Calculated properties

When Ru on In's site in zinc-blende InSb in F-43m (in the growth that favours it most, with chemical potentials relative to the elements of -0.41 eV for Ru and -0.17 eV for In) is calculated with r2SCAN+rVV10 with HSE06 band edges (remark: an unsure finite-size correction; not checked against measurements), the defect formation energy ΔH_D,q (q = +1, E_F = E_V) is 2.20 eV, the defect formation energy ΔH_D,q (q = 0, E_F = E_V) is 2.53 eV, the defect formation energy ΔH_D,q (q = -1, E_F = E_V) is 3.20 eV, the defect formation energy ΔH_D,q (q = -2, E_F = E_V) is 4.24 eV and the midgap formation energy is 2.38 eV.
When calcium and zirconium co-doped GaN, hexagonal BN-like polymorph with planarity enforced, 12.5% and 12.5% of cation sites respectively (zero stress, one Ga36Ca6Zr6N48 special quasirandom structure (SQS)) is calculated with r2SCAN+rVV10, the average effective coordination number of Ga is 3.7, the average bond length of Ga is 1.974 Å, the average effective coordination number of Zr is 4.5, the average bond length of Zr is 2.114 Å, the average effective coordination number of Ca is 4.7 and the average bond length of Ca is 2.283 Å.
We ran r2SCAN with semicore states on a Ga atom (bonded to 4 O at 1.87 to 1.93 Å) in a-InGaZnO4 model prepared by cooling at 270 K/ps (no defects, quench #8) (remark: such values missed their lab check; a learned potential made the glass) and found that its ⁷¹Ga quadrupole coupling C_Q (eQV_zz/h) is -26.0 MHz.
We ran HSE06 on r2SCAN geometries on a Zn atom (bonded to 4 O; 3.87 Å from the defect) at interstitial H (charge -1; as a hydroxyl; nearest metals Ga at 2.4 Å, Ga at 2.4 Å, In at 2.6 Å, In at 2.6 Å and Ga at 3.0 Å) in amorphous indium gallium zinc oxide with an atomic ratio of In:Ga:Zn = 1:3:2 (remark: such values missed their lab check; a learned potential made the glass; it may ionize in a larger cell; metals trap two of the electrons, and in HSE06 such forms are almost never as stable as charge +1) and found that its C_Q(⁶⁷Zn) is -23.8 MHz.
We ran transition-state theory on r2SCAN+rVV10 on dicarbonyl(cyclopentadienyl)cobalt adsorbed on amorphous SiO2 with 4.1 OH/nm² (simulation cell cross-section 1.45 nm²) (remark: not checked against measurements; one patch of a glass that a learned potential made; the slab has a lower form) and found that its Arrhenius activation energy E_a,des for desorption of the intact molecule, T = 250 °C is 0.86 eV, its lg(A/s⁻¹) for desorption of the undissociated molecule, T = 250 °C is 17.5, its log10 of the rate coefficient for molecular desorption in s⁻¹ at 150 °C is 7.2, its log10 of the rate coefficient for molecular desorption in s⁻¹ at 250 °C is 9.2, its log10 of the rate coefficient for molecular desorption in s⁻¹ at 350 °C is 10.5 and its log10 of the rate coefficient for molecular desorption in s⁻¹ at 450 °C is 11.4.
When an isolated MgO(110) slab of 10 cation planes built from the B1 (Fm-3m) phase (lateral cell dimensions optimized, as-cut areas used, no adsorbates) is calculated with r2SCAN on r2SCAN+rVV10 geometries (remark: not checked against measurements), the surface formation energy (mean of both faces) is 2.35 J m⁻², the energy relative to the bulk rock salt (Fm-3m) phase is 362.8 meV per cation and the absolute electrostatic potential energy difference between the vacuum regions on either side of the slab is 0.00 eV.
When interstitial C at the (110) twin boundary in MnP-type NiSi (one solute atom per 0.68 nm²) is calculated with DFT-r2SCAN (remark: not checked against measurements; the fracture surfaces are metastable), the Δ(2γ_int) per solute atom in the Rice-Wang model, solute at its most stable site on either fracture surface (negative = embrittling) is -1.05 eV, the change in ideal work of separation per area, solute in its most stable free-surface site on either side is -0.25 J m⁻² and the free-surface segregation energy ΔE_seg^FS in NiSi, relative to the solute on an interstitial bulk site, for the most stable site on either fracture surface (negative = segregation favored) is -1.80 eV.
We ran PBEsol on HSE06 geometries on a Cu atom occupying a Hf lattice site (Cu_Hf) in ordered Hf0.5Zr0.5O2 in Pc, no. 7 (polar orthorhombic phase, Hf and Zr in alternate (001) planes, charge 0, spin 3/2, about C1 symmetry, nucleus: Cu with 6 O at 1.96 to 2.17 Å, part of the defect and with the most spin) (remark: transition-metal guests' couplings missed their lab check; a lower, rearranged state exists; much of the isotropic part may be the PAW potential's error; the orbital term is left out, and may be large) and found that its isotropic ⁶³Cu HFCC is -132 MHz.